PBEsol on r²SCAN+rVV10 geometries gives an O vacancy at the 180° domain wall on (100) in polar orthorhombic (Pca2₁) HfO2 (with the tetragonal pattern reversed and the polar layers in register, charge +2, defect at (0.25, 0.25, 0.25) of the non-polar parent's cell, 4-fold O site, one defect per 51 Å² of wall) (remark: not checked against measurements; the wall slides freely from some places; uncorrected for its images' field, which can attract the wall) a binding energy to the wall (positive if they attract) of 0.340 eV.

r2SCAN gives a Zn atom (neighbours O at 1.81, 1.85 and 1.97 Å; nearest metal Ga at 2.89 Å; 2.44 Å from the defect) at an O vacancy (charge +2; the missing O was bonded to 2 In and 2 Zn; nearest metals In at 2.4 Å, Zn at 2.4 Å, Zn at 2.5 Å, In at 2.7 Å and Ga at 3.4 Å) in low-density a-InGaZnO4 (ρ = 5.24 g/cm³) (remark: such values missed their lab check; a learned potential made the glass) a quadrupole coupling C_Q of ⁶⁷Zn of 55.1 MHz and a field-gradient asymmetry η of 0.69.

rev-vdW-DF2 gives a CH3Br adsorbate on γ-phase TiAl(110) with Al termination a shortest bond from adsorbate Br to surface Al of 2.91 Å, a C-H bond length within the adsorbate of 1.09 Å and a C-Br bond length within the adsorbate of 1.97 Å.

r2SCAN predicts that a freestanding 1.09-nm-thick (112)-oriented thin film of TaP (space group I4_1md, #109) (10-atomic-layer slab, asymmetrically terminated, topmost layer Ta) (remark: magnetic here, unlike the bulk, perhaps spuriously) has a relaxed interlayer spacing (layers 1 and 2 from the top, negative as they have swapped) of -0.055 Å, a relaxed interlayer spacing (layers 2 and 3 from the top) of 1.971 Å and a relaxed interlayer spacing (layers 3 and 4 from the top) of 0.466 Å.

optB88-vdW//r²SCAN+rVV10 gives the reaction HfCp(NMe2)3 → Hf(C5H5)(NMe2)2* + NMe2* (HfCp(NMe2)3 = (cyclopentadienyl)tris(dimethylamido)hafnium) at a full inhibitor layer of benzotriazole (bound by benzotriazole → C6H5N3*; 2.0 per nm²) on clean W(110) surface (surface cell area 1.48 nm²) (remark: not checked against measurements) a reaction energy (from the separated reactants to the adsorbed products) of 0.45 eV.

HSE06 predicts that an O-vacancy defect near the Hf0.5Zr0.5O2(100) (orthorhombic)/SiO2 (amorphous) interface (0.3 Å into the orthorhombic Hf0.5Zr0.5O2 from interface 1, at a site bonded to 1 Hf + 1 Si + 1 Zr) (remark: one site in one model; this method missed its lab check) has an isotropic Zr-91 hyperfine coupling of the atom with the most spin (charge state +1) of -131.0 MHz.

HISS predicts that interstitial O2 in an amorphous In–Ga–Zn oxide with atomic ratio In:Ga:Zn = 2:1:2 (for E_F at the CB minimum and a reservoir of O2 gas, at the edge of a void where it settles at charge 0 as triplet O2, one O having zero metal coordination and its partner attached to Zn at 2.44 Å) (remark: a learned potential made the glass; not checked against measurements, and a related check on crystals missed; without dispersion; one site in one model; includes a lasting rearrangement of the glass) has a formation energy (charge -1) of -0.12 eV and a formation energy (charge -2) of -0.79 eV.

transition-state theory on ωB97M-V//r²SCAN+rVV10 with a CCSD(T) cluster correction predicts that the reaction O-H* + O-InMe2* → (O)2InMe* + CH4 (later ligand exchange; following O-H* + InMe3 → O-InMe2* + CH4; the grafted In is bonded to one O of the surface) on amorphous SiO2 with 4.1 OH groups per square nanometer (1.45 nm² supercell) (remark: r2SCAN+rVV10 missed its lab check on barriers; one patch of a glass that a learned potential made) has a log10 of the rate constant of crossing the barrier in s⁻¹ (100 °C) of -1.8, a log10 of the rate constant of crossing the barrier in s⁻¹ (200 °C) of 1.2, a log10 of the rate constant of crossing the barrier in s⁻¹ (300 °C) of 3.2 and a log10 of the rate constant of crossing the barrier in s⁻¹ (400 °C) of 4.6.

ωB97X-D3(BJ) predicts that the transition state of the gas-phase reaction MoOCl4 + Si(OH)(OSiH3)3 → MoO(OSi(OSiH3)3)Cl3 + HCl (singlet path; second reactant: a molecular model of a lone silanol; surface modeled: silica) has a magnitude of the imaginary frequency of 887 cm-1 and a total Hirshfeld charge on the first reactant's atoms of 0.07 e.

r²SCAN+rVV10 gives the ligand transfer F* + Ga(CH3)3 → CH3* + GaF(CH3)2, which hands CH3 to a top Zn atom (originally bonded to 4 F and 1 O) on fluorinated wurtzite ZnO(10-10) with 11.9 F/nm² (1.34 nm² supercell) (remark: the surface is metastable, as it has a lower form) a C-Zn distance at the transition state (a bond that the reaction forms) of 2.01 Å, a Ga-F distance at the transition state (a bond that the reaction forms) of 1.94 Å, a Ga-C distance at the transition state (a bond that the reaction breaks) of 2.46 Å, a F-Zn distance at the transition state (a bond that the reaction breaks, shorter of two) of 1.96 Å, a F-Zn distance at the transition state (a bond that the reaction breaks, longer of two) of 2.40 Å and a lower bound on the transition state's imaginary frequency of 34 cm-1.

ωB97X-D3(BJ) predicts that gaseous Sn(nBu)Cl2⁺ (singlet, cation of: butyldichlorotin) has a Sn-C distance (center to ligand) of 2.106 Å, a Sn-Cl distance (center to ligand) of 2.249 Å, a smallest C-Sn-Cl angle of 123 degrees, a largest C-Sn-Cl angle of 126 degrees and a Cl-Sn-Cl angle of 110 degrees.

transition-state theory on rev-vdW-DF2//r²SCAN+rVV10 predicts that the reaction AlMe2(OiPr) → AlMe(OiPr)* + Me* (AlMe2(OiPr) = isopropoxodimethylaluminium) on Cu2O(100) with 5.6 bridging OH per nm² (a model of copper's native oxide) (1.43 nm² cell, gas at 10 Pa) (remark: this method missed its lab check on sticking probabilities; includes a rearrangement of the surface; with estimated vibrations) has a log10 of the rate constant of the reaction from the adsorbed state in s⁻¹ (250 °C) of 3.1.

HSE06-D3(BJ)//r²SCAN+rVV10 gives the reaction Hf* + F* + H(Me2amd)(g) → Hf(Me2amd)* + HF(g) (Me2amd = N,N'-dimethylacetamidinate) at a top Hf atom (originally bonded to 6 F) on amorphous HfF4 model (1.39 nm² supercell) (remark: not checked against measurements; one site of one small amorphous model) a reaction energy of the ligand's uptake of -0.62 eV.

r2SCAN predicts that Pca2₁ ZrO2 with 6.25% Fe on cation sites, compensated by vacancies on 1.56% of O sites (fully relaxed Zr30Fe2O63 supercell, one special quasi-random structure) (remark: not checked against measurements) has a theoretical band gap (counting any defect levels) of 2.19 eV.

HSE06 gives v_O in bixbyite Y2O3 (total spin moment of 1 μB in the +1 charge state and 0 μB in the 0 charge state) a transition level above valence band (+1/0) of 4.18 eV and a transition level below conduction band (+1/0) of 1.48 eV.

r²SCAN+rVV10 predicts that the band of the umbrella of CH3 bonded to C (mixed with the wag of CH2 bonded to C and N; 4 modes per cell) at the reacting site after the step N-H* + Hf(NEtMe)4 → N-Hf(NEtMe)3* + HNEtMe on AlN(10-10), with one NH2 on each top Al and one H on each top N (0.9 nm² cell) (remark: noisy force constants; the product may have lower forms) has a share of the named motion in the band of 66 %.

transition-state theory on r²SCAN+rVV10 gives one NH3 molecule in amorphous SiOCN network in which 11% of the atoms are hydrogen (simulation cell Si40O40N18C10H14) (at one cell's limiting aperture, a ring window of 7 Si, 2 N and 5 O atoms, centered 1.31 Å from the closest atom of the undeformed glass, nearest contact H–O 1.53 Å) (remark: not checked against measurements; the glass is a bond-switching model; uncertain by an order of magnitude or more; a real film may be far more permeable) a log10 of the permeability in mol/(m s Pa) (that cell's, dilute gas, 200 °C) of -28.3 and a log10 of the permeability in mol/(m s Pa) (that cell's, dilute gas, 400 °C) of -24.7.

ωB97M-V/SMD//B3LYP-D4 with 12 explicit outer waters gives the neutral complex [Si(C6H5O2)(OH)3] in water (tetrahedral, singlet, ligand bound by 1 phenolic O, protonated at phenolic O; ligand, in any protonation state: catecholate) a total intrinsic atomic orbital charge on the outer waters of 0.12 e.

r2SCAN gives one H2O inserted into the amorphous In2O3 network as either an intact molecule or a pair of hydroxyls (remark: a learned potential made the glass; not checked against measurements, and a related check on crystals missed) a standard deviation over sites beside voids of the energy as two hydroxyls less that as the whole molecule of 0.32 eV.

ωB97X-D3(BJ) gives gaseous SF5⁻ (singlet, anion of: sulfur pentafluoride) a zero-point energy of 0.342 eV, a lowest harmonic wavenumber of 246 cm-1 and a highest harmonic wavenumber of 814 cm-1.

r2SCAN predicts that hydrogen interstitial (H_i) in amorphous Ga-Zn oxide with Ga:Zn = 1:5 (+1 charge, hydroxyl H on an O linked to Zn at 1.99, 2.04, 2.06 Å, next O at 1.53 Å from H) (remark: a learned potential made the glass; this method's wavenumbers just missed their lab check) has a harmonic O-H stretch wavenumber of 2590 cm-1, a O-H bond length of 1.023 Å and a Bader charge of H of 0.62 e.

LAK + Landauer transport predicts that Ti at the Σ5 (310)[001] symmetric tilt grain boundary in bcc Mo (substitutional at Mo site, 3.19 solute atoms/nm²) (remark: the same calculation in r2SCAN missed its lab check on pure metals' clean boundaries; the solute hardly binds there; the solute's site lies off the boundary plane; may not be converged) has a specific resistance added to the clean boundary's of 0.141 fΩ m², a specific resistance of 0.845 fΩ m², a mean electron reflection probability of 50.0 % and a Landauer conductance per area of 0.5919 ×10¹⁵ S/m².

r2SCAN predicts that the Rh2Si-terminated MnP-type RhSi(101) / 7 atomic planes of Ta-terminated rock-salt TaN(111) / Rh2Si-terminated MnP-type RhSi(101) junction (lowest layer named first, shared in-plane supercell holding 4:12:4 surface cells, peak strain 3.1%, angle between close-packed rows across the lower interface 11°, across the upper 11°, metal on both sides oriented alike) (remark: this method missed its lab check; an idealized interface; a layer is distorted or partly rebuilt) has a work of adhesion (between the TaN and the upper RhSi) of 4.54 J/m².

r2SCAN predicts that a Ti vacancy in a stack of orthorhombic Hf0.5Zr0.5O2 between TiN(111) electrodes (in the electrode's outer plane at interface 1, at a site bonded to 3 N + 1 O + 1 Zr, 6.3×10¹³ per cm²) (remark: one site in one model; the defect moves or rebonds away from this site; includes another atom's leaving its site; includes a wider rearrangement of the stack; not checked against measurements) has a formation energy at the electrode's Fermi level (against hcp Ti) of 1.17 eV.

LC-ωPBE-D3(BJ)/SMD//B3LYP-D4 gives the aqueous cleavage of the Si-O bond of Si(OH)3-OH by HF2⁻ (3 further explicit waters, etchant at 1 mol/L, associative path) (remark: this method missed its lab check) a Gibbs energy of the product complex relative to the separated reactants (25 °C) of 5.4 kJ/mol.

B2GP-PLYP-D3(BJ)//ωB97X-D3(BJ) gives the gas-phase dissociation ZrO(OH) → Zr(OH) + O (remark: not checked against measurements; spin-contaminated) a bond dissociation energy at 0 K of 7.85 eV.

binary-encounter-Bethe (BEB) theory on Hartree-Fock orbitals with an ωB97M-V threshold gives gaseous RuCl3(NH2) (name: amidotrichlororuthenium) (remark: not checked against measurements; Hartree-Fock's electronic state may differ from DFT's) a total electron-impact ionization cross section at 10 eV of 0.102 Å², a total electron-impact ionization cross section at 12 eV of 0.421 Å², a total electron-impact ionization cross section at 15 eV of 2.05 Å², a total electron-impact ionization cross section at 20 eV of 5.70 Å², a total electron-impact ionization cross section at 30 eV of 10.7 Å² and a total electron-impact ionization cross section at 50 eV of 15.0 Å².

scalar-relativistic PBE0 predicts that the isolated neutral O–Rh diatomic system (lowest electronic state found, relative to the separated-atom limit) (remark: not checked against measurements) has an interaction energy (1 Å apart) of 36.84 eV, an interaction energy (1.1 Å apart) of 19.66 eV, an interaction energy (1.2 Å apart) of 8.960 eV, an interaction energy (1.3 Å apart) of 2.510 eV, an interaction energy (1.4 Å apart) of -1.177 eV and an interaction energy (1.5 Å apart) of -3.094 eV.

DD-RSH-CAM gives B_Te in paratellurite (TeO2) (remark: the host's gap may be too wide) a transition level above valence band (+1/-1) of 1.18 eV and a transition level below conduction band (+1/-1) of 3.75 eV.

optB88-vdW//r²SCAN+rVV10 predicts that tetrakis(ethylmethylamido)hafnium adsorbed on a full inhibitor layer of 3-hexyne (bound by hexyne → C6H9* + ½ H2; 3.2 per nm²) on bare Ru(0001) (1.57 nm² cell) (remark: not checked against measurements) has a molecular adsorption energy (negative if bound) of -1.06 eV.

HSE06 gives near-interfacial O_i defect in an a-Al2O3/a-InGaZnO4 stack (distance to interface 2 = 5.0 Å, in a-Al2O3, local coordination 2 Al + 1 O at q = 0, 3 Al at q = -2) (remark: one site in one model; this method missed its lab check; includes rebonding) a mass-weighted displacement ΔQ between the charge states (0/-2) of 16.4 amu^½ Å.

PBEsol on HSE06 geometries predicts that C_i in 3C-SiC (space group F-43m, #216) (3C polytype, charge +1, spin 1/2, about D2 symmetry, nucleus: C with 1 C at 1.31 Å and 2 Si at 1.83 Å, part of the defect and with the most spin, mean of 2 alike) has an isotropic ¹³C hyperfine coupling a of 11.0 MHz, an axial ¹³C hyperfine coupling b (A∥ = a + 2b) of 33.6 MHz and a net spin on the atom (in its Voronoi cell) of 0.317 electrons.